Calculated properties

BiCa in P6_3/mmc was studied in rev-vdW-DF2, where its calculated Eg equals 0.0 eV.